Calculated properties

Task: estimate the HSE06 at r2SCAN's lattice result for the carbon–tin complex (C(O)–Sn(Hf)) in monoclinic HfO2 (q = +2, 3-coordinate O site, point group C1).
Answer: mean separation of the defect's carbon atom from 2 neighbouring oxygen atoms 1.406 Å